## C diffusion along the Σ5 (210)[001] symmetric tilt grain boundary in fcc Rh
DFT-r2SCAN results
remark: this method missed its lab check
activation energy including any defect formation (along [001]): 1.14 eV
activation energy including any defect formation (along [1-20]): 1.43 eV
activation energy in the easiest direction minus the bulk's: -0.47 eV
activation energy in the easiest direction minus the bulk's, plus the segregation energy: -1.51 eV

## transgranular (lattice) diffusion of Ag in fcc Cu
DFT-r2SCAN results
remark: this method missed its lab check
activation energy including any defect formation: 1.80 eV

## O diffusion along the Σ9 (114)[1-10] symmetric tilt grain boundary in bcc Mo
DFT-r2SCAN results
remark: this method missed its lab check
activation energy including any defect formation (along [1-10]): 0.89 eV
activation energy including any defect formation (along [22-1]): 2.39 eV

## Ta diffusion in bulk hcp Ru
RPBE results
remark: the same calculation in r2SCAN missed its lab check
activation energy including any defect formation: 4.74 eV

## self-diffusion along the Σ9 (114)[1$\bar{1}$0] symmetric tilt GB in fcc Al
RPBE results
remark: the same calculation in r2SCAN missed its lab check
activation energy including any defect formation (along [1-10]): 0.47 eV
activation energy including any defect formation (along [22-1]): 1.07 eV
activation energy in the easiest direction minus the bulk's: -0.77 eV

## diffusion of Ni in bulk bcc W
DFT-r2SCAN results
remark: this method missed its lab check
activation energy including any defect formation: 5.07 eV

## diffusion of N along the coincidence interface between Rh(111) and Ti-terminated TiN(111), near-coincidence 16:13 cell, rotated through 13.9°, TiN layer under -0.4% and -0.4% in-plane strain
RPBE results
remark: the same calculation in r2SCAN missed its lab check; an idealized interface
activation energy including any defect formation (along [-101]): 1.87 eV
activation energy including any defect formation (along [1-21]): 1.87 eV
activation energy in the easiest direction minus the bulk's: 0.73 eV
activation energy in the easiest direction minus the bulk's, plus the segregation energy: -1.13 eV

## Cu self-diffusion along the coincidence interface of Cu(111) with O-terminated α-quartz SiO2(0001), near-coincidence 4:1 cell, rotated through 0°, SiO$_{2}$ layer under 2.8% and 2.8% in-plane strain
DFT-r2SCAN results
remark: this method missed its lab check; an idealized interface; may depend on the cell's width
activation energy including any defect formation (along [-101]): 0.97 eV
activation energy including any defect formation (along [1-21]): 0.97 eV
activation energy in the easiest direction minus the bulk's: -0.99 eV

## Ru self-diffusion along the coincidence interface of Ru(0001) with N-terminated WC-type TaN(0001), matched at 16:13 surface cells, rotated by 13.9°, TaN strained by 2.2% and 2.2%
DFT-PBEsol results
remark: the same calculation in r2SCAN missed its lab check; an idealized interface
activation energy including any defect formation (along [2-1-10]): 2.78 eV
activation energy including any defect formation (along [01-10]): 2.78 eV
activation energy in the easiest direction minus the bulk's: -2.78 eV

## S in fcc Ag: grain-boundary diffusion, Σ9 (221)[1$\bar{1}$0] symmetric tilt
DFT-r2SCAN results
remark: this method missed its lab check
activation energy including any defect formation (along [1-10]): 0.54 eV
activation energy including any defect formation (along [11-4]): 0.92 eV

## Re diffusion along the Σ5 (210)[001] symmetric tilt grain boundary in fcc Ir
RPBE results
remark: the same calculation in r2SCAN missed its lab check
activation energy including any defect formation (along [001]): 3.00 eV
activation energy including any defect formation (along [1-20]): 3.05 eV

## diffusion of Co in bulk bcc Nb
DFT-PBEsol results
remark: the same calculation in r2SCAN missed its lab check
activation energy including any defect formation: 2.26 eV